Simulation summary

3-atom Pt cluster on CH₃-terminated Si(111), with one CH₃ per top-layer Si atom by r2SCAN+rVV10 (remark: this method missed its lab check; reactions weren't searched for, so a lower one may exist) → energy of a form that breaks surface bonds, relative to the lowest intact form -4.90 eV